Computed values

Ni₅In (space group Cmmm) was studied in r2SCAN (remark: doubtful), where its lowest zone-center optical phonon frequency (negative if imaginary) equals 130.9 cm^-1.